Compound & Space group & System & Method & Result \\
\hline
V$_3$Sb$_2$ & Pna2$_1$ & - & r2SCAN+rVV10 & maximum on-site magnetic moment 1.89 Bohr magnetons; μ_0M_s 0.00 T; magnitude of the spin polarization at the Fermi level 0.00 % \\
ZrNb$_2$N$_2$ & P6$_3$/mmc & - & r²SCAN & magnetization M 0.0 μ_B/atom \\
LaThC & P3m1 & - & r2SCAN+rVV10 & magnetization M 0.0 μ_B/atom \\
YMnFeO$_4$ & P2/m & - & r²SCAN & enthalpy of formation -2.5 eV/atom \\
Li$_2$VMo$_3$N$_6$(10$\bar{1}$3) surface & P6$_3$22 & - & r²SCAN & E$_{surf}$ 2.5 J/m^2 \\
Ce$_2$Co$_3$Al & R$\bar{3}$m & - & r²SCAN & volume 16 Å³/atom \\
Pd3SnO5 & P2/m & - & r2SCAN+rVV10 & magnetization M 0.0 μ_B/atom \\
Ba$_2$La$_2$NbAs$_5$ & P2$_1$/m & - & r²SCAN & calculated minimum direct band gap 0.59 eV \\
MnGeS$_3$ & C2/c & - & r2SCAN+rVV10 & magnetization M 0.0 μ_B/atom \\
ScMn5 & Amm2 & - & r²SCAN & enthalpy of formation 0.0 eV/atom \\
hexagonal delafossite CuScO$_2$ & - & spin polarization neglected & r²SCAN & enthalpy of formation -2.6 eV/atom \\
Ga5Ge2 & Aem2 & no spin & r²SCAN & density 4.90 g cm⁻³; crystal binding energy relative to isolated atoms 3.12 eV/atom \\